Computed values

Q: What does r²SCAN+SOC give for neutral interstitial Se in Sc6Te2Se (C2/m, no. 12) (27-atom supercell)?
A: The electronic density of states near the Fermi level (within about 0.4 eV) is 0.721 states/eV per atom.

Q: What does r²SCAN+SOC give for W substituting for Si in C54 TiSi2 (Fddd) (1 in 24)?
A: The electronic density of states near the Fermi level (within about 0.4 eV) is 0.394 states/eV per atom.

Task: estimate the HSE06 result for LaYAgZn (P4mm).
Answer: electronic density of states near the Fermi level (within about 0.4 eV) 0.714 states/eV per atom

Task: estimate the rev-vdW-DF2 result for an As-for-Si substitution in LaAg2Si2 (I4/mmm, no. 139) (1/10 substitution).
Answer: electronic density of states near the Fermi level (within about 0.4 eV) 0.247 states/eV per atom

Q: What does vdW-DF3-opt2 give for WMn2 (P63/mmc, no. 194)?
A: The electronic density of states near the Fermi level (within about 0.4 eV) is 1.272 states/eV per atom.

Task: estimate the optB88-vdW result for a Cu-for-Pt substitution in LaIrPtGa2 (Cmme, no. 67) (1/6 substitution).
Answer: electronic density of states near the Fermi level (within about 0.4 eV) 0.506 states/eV per atom

Task: estimate the HSE12 result for Y3SeS2 (P-3m1).
Answer: electronic density of states near the Fermi level (within about 0.4 eV) 0.405 states/eV per atom

Q: What does PBEsol give for Sc4GeAsTe2 (P2/m, no. 10)?
A: The electronic density of states near the Fermi level (within about 0.4 eV) is 0.342 states/eV per atom.

Task: estimate the AM05 result for Sn2GeTeSe3 (Cm, no. 8).
Answer: electronic density of states near the Fermi level (within about 0.4 eV) 0.353 states/eV per atom

Task: estimate the TPSS result for Zr5Sb3 (P63/mcm, no. 193).
Answer: electronic density of states near the Fermi level (within about 0.4 eV) 0.864 states/eV per atom

Q: What does HISS give for FeIrPt6 (C2/m, no. 12)?
A: The electronic density of states near the Fermi level (within about 0.4 eV) is 0.410 states/eV per atom, the electron spin polarization in an energy window around EF is -4.92 % and the maximum local spin moment is 3.887 Bohr magnetons.

Task: estimate the PBEsol result for a Hg-for-Zn substitution (site 2 of 2) in Zr4NiZn3 (P4/mmm, no. 123) (1/12 substitution).
Answer: electronic density of states near the Fermi level (within about 0.4 eV) 0.819 states/eV per atom

Task: estimate the HSE12 result for a neutral Pt antisite on the P site (4-fold site) in Ca2MgPt7P3 (I-4m2, no. 119) (26-atom supercell).
Answer: electronic density of states near the Fermi level (within about 0.4 eV) 0.229 states/eV per atom

Task: estimate the TM result for a neutral vacancy on the Hf sublattice (14-fold site) in Hf6FeGe2 (P31m, no. 157) (27-atom supercell).
Answer: electronic density of states near the Fermi level (within about 0.4 eV) 0.878 states/eV per atom

Task: estimate the LDA result for Ge substituting for Si in Sc3SiC (Pm-3m) (1 in 7).
Answer: electronic density of states near the Fermi level (within about 0.4 eV) 0.441 states/eV per atom

Task: estimate the vdW-DF2 result for a neutral vacancy on the Pd sublattice in VPt2Pd (P4/mmm, no. 123) (32-atom supercell).
Answer: electronic density of states near the Fermi level (within about 0.4 eV) 1.039 states/eV per atom, electron spin polarization in an energy window around EF 62.18 %, net μ_spin per cell 9.496 Bohr magnetons and maximum local spin moment 1.447 Bohr magnetons

Task: estimate the optB88-vdW result for ZrRhSn (P-62c, no. 190).
Answer: electronic density of states near the Fermi level (within about 0.4 eV) 0.426 states/eV per atom

Q: What does HISS give for W substituting for Nb in Zr3NbC2N2 (R-3m) (1 in 4)?
A: The electronic density of states near the Fermi level (within about 0.4 eV) is 0.249 states/eV per atom.

Q: What does r2SCAN give for an Ag-for-Au substitution in B11 TiAu (x_Ag = 25%)?
A: The electronic density of states near the Fermi level (within about 0.4 eV) is 0.541 states/eV per atom.

Q: What does EV93 give for SrRhO4 (C2/c, no. 15)?
A: The electronic density of states near the Fermi level (within about 0.4 eV) is 0.488 states/eV per atom, the electron spin polarization in an energy window around EF is 33.57 % and the maximum local spin moment is 1.181 Bohr magnetons.

Q: What does r²SCAN+rVV10 give for a neutral N vacancy (next to 3 Cr and 3 Nb) in Nb2MoCrN4 (Pm) (32-atom cell)?
A: The electronic density of states near the Fermi level (within about 0.4 eV) is 0.324 states/eV per atom, the electron spin polarization in an energy window around EF is -1.90 %, the net μ_spin per cell is 0.212 Bohr magnetons and the maximum local spin moment is 2.615 Bohr magnetons.

Task: estimate the r²SCAN+SOC result for a neutral Sn vacancy in TiRh2Sn (I4/mmm) (32-atom cell) (remark: doubtful: the average over energy may be far from the value at the Fermi level itself, and can even change the other way).
Answer: electronic density of states near the Fermi level (within about 0.4 eV) 0.412 states/eV per atom

Task: estimate the WC result for Ta3V8Au (P3m1, no. 156).
Answer: electronic density of states near the Fermi level (within about 0.4 eV) 1.035 states/eV per atom

Task: estimate the PBEsol result for Y3Zn2Ag (P-3m1).
Answer: electronic density of states near the Fermi level (within about 0.4 eV) 0.929 states/eV per atom and ΔH_mix relative to YAg (Pm-3m) and YZn (Pm-3m) 6.488 meV per atom